Simulation summary

monoclinic BiSbSe3 (C2); DFT (PBEsol); atomic volume 27 Å3/atom
monoclinic Sc2GaN3 (C2/m); PET-OMat-S (machine-learned potential); formation energy -1.3 eV atom⁻¹